Computed values

compound; symmetry; system; theory; remark; energy relative to the Pmm2 ordering with 62% unlike pairs [meV/atom]
TiZr₂HfN₄; #25; Pmm2 site ordering, fraction of unlike pairs = 46%; PW91; doubtful: it includes the strain energy of another functional's geometry; -9.788